{"formula": "BiO2", "sg": "I41/amd", "xc": "mTASK", "electronic density of states near the Fermi level (within about 0.2 eV) [states/eV per atom]": 0.241}
{"formula": "ilmenite CdSnO3", "sg": "R-3", "case": "+2.4% uniaxial strain along [1-100], other dimensions held", "xc": "r²SCAN", "calculated direct band gap [eV]": 1.726, "lab value": "unstrained CdSnO3 (ilmenite, R-3): band gap 3.07 eV"}